Calculated properties

Task: estimate the r2SCAN meta-GGA result for a nanosheet of antimony triiodide.
Answer: mean 2D Young's modulus 13.59 N/m

Q: What does vdW-DF-C09 give for a V_Li⁰ center in chalcopyrite lithium indium telluride (vs. pure elements, 32 atoms/cell) (remark: doubtful: it includes the strain energy of another functional's geometry)?
A: The formation enthalpy is 2.6 eV.